Calculated properties

Calculations on Fm-3m KF(100) on P4/nmm SrTiN2(001) with r²SCAN+rVV10 yield a work of separation of 1.01 J/m², a shortest distance across of 2.53 Å and an interface dipole of -0.979 eV.
Calculations on R-3c Al2O3 (01-12) grown on P4/mmm K2PtCl4 (001) with r²SCAN+rVV10 yield a work of separation of 0.354 J/m², a shortest distance across of 2.51 Å and an interface dipole of 3.47 eV.
With r²SCAN+rVV10, we obtain for P-3m1 SiTe2 (0001) grown on P63/mmc BN (0001) (remark: this method failed a lab check: work of separation) a work of separation of 0.306 J/m².
Calculations on Fm-3m RbF(100) on I-42d CuInS2(101) with r²SCAN+rVV10 yield a work of separation of 0.465 J/m², a shortest distance across of 2.10 Å and an interface dipole of -2.20 eV.
With r²SCAN+rVV10, we obtain for F-43m InSb (110) grown on Pmn21 AgCd2GaS4 (100) a work of separation of 0.402 J/m², a shortest distance across of 2.53 Å and an interface dipole of -0.370 eV.
With r²SCAN+rVV10, we obtain for Fd-3m Si(110) on C2/c SnNb2O6(100) a work of separation of 0.747 J/m², a shortest distance across of 2.70 Å and an interface dipole of 0.141 eV.
Calculations on P63/mmc Mg(0001) on P42/mnm Ti2N(210) with r²SCAN+rVV10 yield a work of separation of 2.46 J/m², a shortest distance across of 2.20 Å and a contact potential of -0.238 eV.
Calculations on P-3m1 MgI2 (0001) grown on C2/m As2Te3 (001) with r²SCAN+rVV10 yield a work of separation of 0.213 J/m², a shortest distance across of 3.65 Å and an interface dipole of -0.194 eV.
Calculations on Fm-3m Au (111) grown on Pm-3m ScPt3 (111) with r²SCAN+rVV10 yield a work of separation of 3.12 J/m², a shortest distance across of 2.85 Å and a contact potential of 0.466 eV.
With r²SCAN+rVV10, we obtain for F-43m GaSb (110) grown on F-43m SiC (110) a work of separation of 1.50 J/m², a shortest distance across of 2.07 Å and an interface dipole of -0.312 eV.
With r²SCAN+rVV10, we obtain for Fm-3m MgS(100) on Fm-3m NaF(100) a work of separation of 0.362 J/m², a shortest distance across of 1.99 Å and an interface dipole of 1.63 eV.
With r²SCAN+rVV10, we obtain for P63/mmc AuSn (0001) grown on Fm-3m SrO (100) (remark: this method failed a lab check: work of separation) a work of separation of 0.903 J/m².
Calculations on P63/mmc TaS2 (0001) grown on Fm-3m Cu (111) with r²SCAN+rVV10 yield a work of separation of 1.65 J/m², a shortest distance across of 2.21 Å and a contact potential of 1.20 eV.
With r²SCAN+rVV10, we obtain for Pm-3m BaZrO3 (100) grown on Ibam Na3AgO2 (110) a work of separation of 1.91 J/m², a shortest distance across of 1.98 Å and an interface dipole of 1.86 eV.
With r²SCAN+rVV10, we obtain for Fm-3m BaO (100) grown on I4/mmm Na2HgO2 (001) a work of separation of 0.365 J/m², a shortest distance across of 2.41 Å and an interface dipole of 0.423 eV.
With r²SCAN+rVV10, we obtain for P63/mmc Mg (10-10) grown on Fm-3m MgO (100) (remark: this method failed a lab check: work of separation) a work of separation of 0.459 J/m².